DFT results

Formula	Symmetry	Theory	Result
AuLa4NaO8	Cmmm	DFT-r2SCAN	average net Bader charge per Na atom 0.87 e; average net Bader charge per La atom 2.12 e; average net Bader charge per Au atom 1.01 e; average net Bader charge per O atom -1.29 e
Cr4Hf2Si5	Ibam	DFT-r2SCAN	occupation n_5d per Hf atom 3.3; normalized first moment of the occupied Hf 5d projected density of states about E_F -3.20 eV; occupation n_3d per Cr atom 5.3; normalized first moment of the occupied Cr 3d projected density of states about E_F -2.28 eV; occupation n_3p per Si atom 2.9; normalized first moment of the occupied Si 3p projected density of states about E_F -4.24 eV
Pd6Ti5Zr	Cmmm	DFT-r2SCAN	average net Bader charge per Zr atom 1.46 e; average net Bader charge per Ti atom 1.23 e; average net Bader charge per Pd atom -1.27 e
SnNiZr10Sb4	I422	DFT-r2SCAN	C11 228 GPa; C12 95.2 GPa; C13 63.7 GPa; C33 182 GPa; C44 40.3 GPa; C66 79.1 GPa